Calculated properties

Formula & Symmetry & Case & Functional & Remark & Computed width of the largest electronic gap close to E$_F$ [eV] & Computed ε(lowest unoccupied) − ε(highest occupied) [eV] \\
\hline
ordered Ga$_{0.375}$Al$_{0.625}$As & Cm, monoclinic & $\mathrm{V_{Al}}^{0}$ defect (site 2 of 4), 32-atom cell & DFT (r2SCAN) & doubtful: the moment doesn't fit the electron count, so bands are partly filled on this k-mesh & 1.030 & 0.000 \\